[BEEF-vdW] LaZnGa3(001) in #11, 22.8 Å film: E_vac − E_F = 4.56 eV
[PET-OMAD-S (machine-learned potential)] ordered Ga0.5Al0.5As0.5Sb0.5 in #10: cell volume per atom = 26.4 Å³ per atom
[PBEsol] Ta2NbWRu2 in #65 (remark: without LO-TO splitting): highest optical phonon frequency at Γ = 240 cm⁻¹
[HSE06+BSE] SnFBr in #11, 2D sheet, 1 layer: binding energy E_b of the lowest-energy direct exciton = 1.454 eV, spectral position of the lowest-energy bright exciton = 2.465 eV
[MACE-MPA-0 (machine-learned potential)] SrZn3 in R-3m: Voigt–Reuss–Hill shear modulus = 21.89 GPa, isotropic Young's modulus in the Voigt–Reuss–Hill (VRH) scheme = 55.75 GPa, C11 = 89.59 GPa, C12 = 34.79 GPa, C13 = 17.07 GPa, C33 = 62.53 GPa
[PBEsol] LaFeCoB2 in I-4m2, neutral Fe vacancy, 25-atom cell: N(E) within ~0.4 eV of E_F = 0.620 states/eV per atom
[r²SCAN] CaCdZnNAs in #11: ΔH_f = -0.52 eV/atom
[PBEsol] YHfPt4Ga2(11-20) in #187, 10.7 Å film: N(E) within ~0.2 eV of E_F = 0.591 states/eV per atom
[HSE06] Rb2AgRhCl6(110) in #225, 14.0 Å film: ionisation energy = 7.04 eV
[PET-MAD-S 1.6 (machine-learned potential)] LaRhGa in #189: ΔH_f = -0.86 eV/atom
[HSE06] ordered AlP0.4As0.2Sb0.4 in #44: cell volume per atom = 24.2 Å³ per atom
[r²SCAN] Zr3TaCr8 in #8, Y dopant on a Zr site (next to 12 Cr, 3 Ta and 1 Zr), 1 in 9: energy of substitution = 1.79 eV
[MACE-MPA-0 (machine-learned potential)] CaZn2AlSn in #22: Voigt–Reuss–Hill shear modulus = 27.76 GPa, isotropic Young's modulus in the Voigt–Reuss–Hill (VRH) scheme = 70.07 GPa, enthalpy of mixing ΔH_mix from the I4/mmm end members CaZn2Al2 and CaZn2Sn2 = -0.761 meV/atom, ν_VRH = 0.262, longitudinal sound speed in the polycrystalline material = 4.162 km/s, speed of sound (shear waves, polycrystal) = 2.363 km/s
[rVV10] ordered GaTe0.5Se0.5 in #12, 2D sheet, 3 layers: CBM effective mass = 0.14 m0
[r²SCAN] Ta3MoSi2 in Fmm2, neutral Ta vacancy (next to 3 Mo, 4 Si and 8 Ta), 36-atom cell: N(E) within ~0.4 eV of E_F = 0.611 states/eV per atom
[r²SCAN] Pd2Se3 in R-3c, (0001) surface, 8.2 Å film: N(E) within ~0.4 eV of E_F = 0.728 states/eV per atom